Formula; Symmetry; System; Functional; Result
MoNiPd intermetallic; Imm2; -; r2SCAN; ⟨ε2^inter⟩ (800–2500 nm) 47
Tl3Sb2AsTe6; C2/m; Sb-121 Moessbauer spectrometry; r²SCAN+rVV10; "Sb IS vs. InSb -6.70 mm/s; Sb quadrupole interaction eQV_zz 0.55 mm/s; electric field gradient Vzz at Sb -1.26 ×10²¹ V/m²; EFG asymmetry parameter η at the Sb site 0.16"
Na(NH3)2Br; C2/c; -; r²SCAN+rVV10 shifted to the HSE06 gap; "refractive index at 589 nm nearly normal to the ab plane 1.56; refractive index at 589 nm in a direction 6° from the a axis 1.59; index of refraction along b at a wavelength of 589 nm 1.59"
ScIn7 intermetallic; Fm-3m; -; r2SCAN; "C11 66.2 GPa; C12 44.9 GPa; C44 5.3 GPa"
lanthanum iridium zinc boride LaIr2Zn2B; P4/mmm; Ir-193 Moessbauer spectrometry; r2SCAN; isomeric shift of iridium referred to Ir metal -0.21 mm/s
sodium palladium bromide Na2PdBr5; Cmcm; -; HSE06; computed energy band gap 0.00 eV
FeB4O7; P2_1/m; -; r²SCAN+U; largest sphere-integrated spin magnetic moment 3.45 μB
Y2Sc2Si2N; I4/mmm; -; r2SCAN; "electric field gradient Vzz at Y -4.17 ×10²¹ V/m²; EFG asymmetry parameter η at the Y site 0.00; electric field gradient Vzz at Sc -9.17 ×10²¹ V/m²; EFG asymmetry parameter η at the Sc site 0.15; magnitude of CQ(Sc) 48.8 MHz; highest ν_NQR(Sc) 10.4 MHz"
BaLaCuTeSeS; Pnma; -; r²SCAN+rVV10; "average Bader volume of Ba 26.1 Å³; average Bader volume of La 22.2 Å³; average Bader volume of Cu 14.9 Å³; average Bader volume of Te 38.9 Å³; average Bader volume of Se 31.6 Å³; average Bader volume of S 27.8 Å³"
Sr2CaS3; P-3m1; -; r²SCAN+rVV10; "magnitude of CQ(Ca) 0.497 MHz; highest ν_NQR(Ca) 0.106 MHz"
gold tantalum sulfide AuTaS2; P6_3/mmc; -; HSE06; computed energy band gap 0.00 eV
LiMnAs; P4/nmm; -; r2SCAN; "me* (∥ ab) 0.83 m_0; electron m* (∥ c) 0.62 m_0"